Within HSE06, a Sb dopant on a Hf site (Sb(Hf)) in ordered Hf0.5Zr0.5O2 (P-1) (an ordered alloy) (remark: this method missed its lab check) is found to have a maximum stable charge state of 1 e and a lowest stable net charge of -1 e. Within HSE06, a Ga dopant on a Si site (Ga(Si)) in zincblende Ge0.5Si0.5 (remark: not checked against measurements) is found to have a maximum stable charge state of 0.00 e and a lowest stable net charge of -1 e. An interstitial Au atom (Au(i)) in low quartz (silicon dioxide) was studied in HSE06 (remark: a lower state may be missing; the carriers may be the host's own; a charge may not be stable; this method missed its lab check), where its maximum stable charge state equals 2 e. A Ba dopant on a Ge site (Ba(Ge)) in ordered Ge0.25Si0.75 (P-4m2) (an ordered alloy) was studied in HSE06 (remark: a further charge may be stable; this method missed its lab check), where its maximum stable charge state equals 0.00 e. An As dopant on a N site (As(N)) in c-boron nitride was studied in DD-RSH-CAM, where its maximum stable charge state equals 2 e and its lowest stable net charge equals 0.00 e. Within HSE06, a Ni dopant on a Li site (Ni(Li)) in rhombohedral LN (R3c) (remark: a further charge may be stable; this method missed its lab check) is found to have a maximum stable charge state of 3 e and a lowest stable net charge of -1 e. Within dielectric-dependent range-separated hybrid r2SCAN, Bi-for-S substitution in a freestanding 2H-phase MoS2 monolayer is found to have a highest stable charge state of 1 e and a lower end of the range of stable charges of -1 e. Within HSE06, an interstitial Zn atom (Zn(i)) in 2H-molybdenum(IV) selenide (remark: a further charge may be stable; a lower state may be missing; this method missed its lab check) is found to have a maximum stable charge state of 2 e and a lowest stable net charge of 0.00 e. Within HSE06, Ni on B's site in cubic BAs (F-43m) (remark: this method missed its lab check) is found to have a maximum stable charge state of 1 e. A Ni dopant on an In site (Ni(In)) in cubic indium sesquioxide (on the 8a site with 6 O neighbours at a mean 2.18 Å) was studied in r2SCAN with HSE06 band edges (remark: this method missed its lab check), where its maximum stable charge state equals 1 e and its lowest stable net charge equals -1 e. An As dopant on a Mo site (As(Mo)) in alpha-molybdenum(IV) telluride was studied in r2SCAN+rVV10 with HSE06 band edges (remark: this method missed its lab check), where its maximum stable charge state equals 1 e. A Cu dopant on a Ti site (Cu(Ti)) in rutile (titania) was studied in r2SCAN with HSE06 band edges (remark: a further charge may be stable; this method missed its lab check), where its maximum stable charge state equals 0.00 e and its lowest stable net charge equals -3 e. Within HSE06, a Re dopant on a Si site (Re(Si)) in 4H-carborundum (on the 2b site with 4 C neighbours at a mean 1.89 Å) (remark: a charge may not be stable) is found to have a maximum stable charge state of 2 e. Within DD-RSH-CAM, Bi on In's site in InAl7N8 (Cm) (an ordered alloy) is found to have a maximum stable charge state of 2 e. Within DD-RSH-CAM, an As dopant on a Nb site (As(Nb)) in B-niobia (remark: the carriers may be the host's own; a charge may not be stable) is found to have a maximum stable charge state of 4 e. Interstitial Ti in beta-Si3N4 (P63/m) was studied in r2SCAN with HSE06 band edges (remark: a lower state may be missing; a further charge may be stable; a charge may not be stable; the carriers may be the host's own), where its maximum stable charge state equals 3 e.